DFT results

When Au substituting for Pt in Mn2PtNi5 [Pbam] (1 in 4) is calculated with PBEsol, the energy of substitution is 0.7 eV.
We ran PET-OMat-S+D3(BJ) (machine-learned potential) on a $\mathrm{Zn_{Ga}}$ center in Y$_{3}$GaS$_{6}$ [Cmc2$_{1}$] (1 out of 4) and found that its energy of substitution is 0.9 eV.
We ran PET-OMAD-S (machine-learned potential) on a $\mathrm{As_{Si}}$ center (next to 4 Mo, 1 Si and 4 Ti) in Ti$_{2}$Mo$_{3}$Si$_{4}$ [P2$_{1}$/c] (1 out of 16) and found that its energy of substitution is 0.5 eV.
We ran PET-OMat-S (machine-learned potential) on a $\mathrm{Mn_{Mo}}$ center in Chevrel-phase Mo$_{3}$Te$_{4}$ (1 out of 12) and found that its energy of substitution is -0.1 eV.